[DFT-PBEsol] Sn-alloyed polar Pca2₁ ZrO2 with Sn on 6.25% of cation sites, (001) film, biaxial strain ε = +2%, one quasi-random cation arrangement in a Zr30Sn2O64 cell (remark: not checked against measurements): lattice constant a = 5.368 Å, lattice constant b = 5.149 Å, lattice constant c = 5.021 Å
[DFT (r2SCAN)] Sc-doped polar orthorhombic ZrO2 (Pca2₁) with Sc on 12.5% of cation sites and charge-compensating vacancies on 3.12% of O sites, (001) film, biaxial strain ε = 0%, one quasi-random cation arrangement in a Zr28Sc4O62 cell (remark: not checked against measurements): lattice constant a = 5.251 Å, lattice constant b = 5.074 Å, lattice constant c = 5.114 Å
[DFT-PBEsol] rock-salt-structured CaO with Ca-site Be substitution (1 in 16 f.u.), equilibrium R3m lattice, pseudocubic axes a, b, c from shortest to longest (remark: not checked against measurements): lattice constant a = 4.749 Å, lattice constant b = 4.749 Å, lattice constant c = 4.749 Å, volume per formula unit = 26.77 Å³, largest deviation of a cell angle from 90° = 0.6 degrees
[DFT (r2SCAN)] Na-doped polar orthorhombic ZrO2 (Pca2₁) with Na on 6.25% of cation sites and charge-compensating vacancies on 4.69% of O sites, cell and ions relaxed to zero stress, single Zr30Na2O61 SQS cell (remark: not checked against measurements): lattice constant a = 5.262 Å, lattice constant b = 5.081 Å, lattice constant c = 5.147 Å
[DFT (LDA)] coherent, periodic (001) multilayer of perovskite-phase SrTiO3 and SrHfO3, 3/1 superlattice, fully relaxed, space group Pc, pseudocubic axes with a ≤ b (remark: not checked against measurements): lattice constant a = 3.899 Å, lattice constant b = 3.899 Å, lattice constant c = 3.905 Å, volume per formula unit = 59.36 Å³, mean bond angle at the anions that join octahedra = 166.4 degrees, largest deviation of a cell angle from 90° = 0.1 degrees
[r²SCAN+rVV10] wurtzite ZnO with 33.3% Co on the cation sublattice, cell and ions relaxed to zero stress, single Zn32Co16O48 SQS cell (remark: not checked against measurements; an electronic state is unsure): lattice constant a = 3.226 Å, lattice constant c = 5.192 Å
[DFT (r2SCAN)] wurtzite ZnO with Na on 16.7% of the cation sites and B on 16.7% of the cation sites, stress-free, one quasi-random Zn32Na8B8O48 cell (remark: not checked against measurements): lattice constant a = 3.209 Å, lattice constant c = 5.142 Å
[r²SCAN+rVV10] rock-salt-structured BaO with Ba-site Ca substitution (2 in 16 f.u.), one quasi-random cell, stress-free, space group Fmmm, pseudocubic axes a ≤ b ≤ c (remark: not checked against measurements; its symmetry isn't settled): lattice constant a = 5.436 Å, lattice constant b = 5.438 Å, lattice constant c = 5.438 Å, volume per formula unit = 40.19 Å³, largest deviation of a cell angle from 90° = 0.3 degrees
[r²SCAN+rVV10] polar orthorhombic (Pca21) HfO2 with Na on 6.25% of the cation sites and compensating vacancies on 4.69% of the O sites, stress-free, one quasi-random Hf30Na2O61 cell (remark: not checked against measurements): lattice constant a = 5.200 Å, lattice constant b = 5.036 Å, lattice constant c = 5.084 Å
[DFT (r2SCAN)] planar-constrained hexagonal h-Al0.75Sc0.25N doped with Hf on 6.25% of cation sites and charge-balanced by 2.08% cation vacancies, pinned to the wurtzite polymorph's (0001) surface mesh, biaxial in-plane strain of 0%, cation disorder from a single Al32Sc12Hf3N48 SQS (remark: not checked against measurements): lattice constant a = 3.276 Å, lattice constant c = 4.514 Å
[r²SCAN+rVV10] layered hexagonal (held flat) AlN with Mg on 12.5% of the cation sites and Ge on 12.5% of the cation sites, stress-free, one quasi-random Al36Mg6Ge6N48 cell (remark: not checked against measurements): lattice constant a = 3.320 Å, lattice constant c = 4.203 Å
[DFT (r2SCAN)] zinc blende Al0.67Sc0.33N with Ca on 4.17% of the cation sites and Hf on 4.17% of the cation sites, stress-free, one quasi-random Al28Sc16Hf2Ca2N48 cell (remark: not checked against measurements): lattice constant a = 4.595 Å
[DFT-PBEsol] layered hexagonal (held flat) AlN with Ca on 8.33% of the cation sites and Sn on 8.33% of the cation sites, stress-free, one quasi-random Al40Ca4Sn4N48 cell (remark: not checked against measurements): lattice constant a = 3.388 Å, lattice constant c = 4.293 Å
[DFT (r2SCAN)] (Zn, Ge) co-doped layered hexagonal GaN with 25% Zn and 25% Ge on the cation sites, layers held flat, cell and ions relaxed to zero stress, single Ga24Zn12Ge12N48 SQS cell (remark: not checked against measurements): lattice constant a = 3.306 Å, lattice constant c = 4.766 Å
[r²SCAN+rVV10] zinc-blende-type Zn0.67Mg0.33O alloyed with Ca at a cation fraction of 8.33%, cell and ions relaxed to zero stress, single Zn28Mg16Ca4O48 SQS cell (remark: not checked against measurements): lattice constant a = 4.590 Å
[DFT (LDA)] (Li, Hf) co-doped layered hexagonal GaN with 4.17% Li and 8.33% Hf on the cation sites, layers held flat, cell and ions relaxed to zero stress, single Ga42Hf4Li2N48 SQS cell (remark: not checked against measurements): lattice constant a = 3.321 Å, lattice constant c = 4.631 Å